First-principles data

crystal & system & theory & remark & minimum H(molecule)–Hf(surface) distance [Å] & Δz of the precursor's Zr from the undisturbed layer's top heavy atom, positive above it [Å] & total Bader charge of the adsorbed molecule [e] \\
\hline
amorphous HfO2 with 6.7 OH per 100 Å² of surface & (cyclopentadienyl)tris(dimethylamido)zirconium adsorbed on a full inhibitor layer of (dimethylamino)trimethylsilane (bound by SiMe3(NMe2) + H* → SiC3H9* + C2H7N; 2.5 per nm²), less one molecule per cell,, surface cell area 1.19 nm² & r²SCAN+rVV10 & one patch of a glass that a learned potential made & 3.09 & 0.1 & 0.01 \\